Computed values

Crystal  Case  Functional  Remark  Gas-phase electronic part of the Gibbs energy barrier at 25 °C [kJ/mol]  Continuum solvation part of the Gibbs energy barrier at 25 °C [kJ/mol]  Zero-point part of the Gibbs energy barrier at 25 °C [kJ/mol]  Thermal enthalpy part of the Gibbs energy barrier at 25 °C [kJ/mol]  Entropic (-TΔS) part of the Gibbs energy barrier at 25 °C [kJ/mol]
aqueous cleavage of the Si-C bond of Si(OH)-CH2 at a corner of the cage Si4(CH2)6, whose other corners bear H (a cluster model of SiC) by water  3 explicit H2O added, in neat water, dissociative  ωB97M-V/SMD//B3LYP-D4  this method missed its lab check  167.8  -1.6  -4.7  -1.5  48.5
hydrolysis of the Ge–Si bond in the SiGe cluster model Ge(OH)F2-SiH3 by H2O in aqueous solution  3 additional explicit water molecules, pure water, associative mechanism  ωB97M-V/SMD//B3LYP-D4  this method missed its lab check; ωB97M-V's barriers for Ge and SiGe are far above those from measured etch rates  127.7  20.5  -2.1  -2.6  51.0
aqueous Si(OH)F2-OSiH3 + H3PO4 reaction (Si–O cleavage, SiO2 cluster model)  with 2 extra explicit water molecules and 1 M etchant, via an associative route  ωB97M-V/SMD//B3LYP-D4  this method missed its lab check  -83.6  67.2  8.1  -0.9  56.0
Si–H bond cleavage in the silicon cluster model Si(SiH3)3-H by OH⁻ in aqueous solution  with 4 extra explicit water molecules and 1 M etchant, via an associative route  ωB97M-V/SMD//B3LYP-D4  this method missed its lab check  -20.0  44.1  -2.9  -0.2  55.0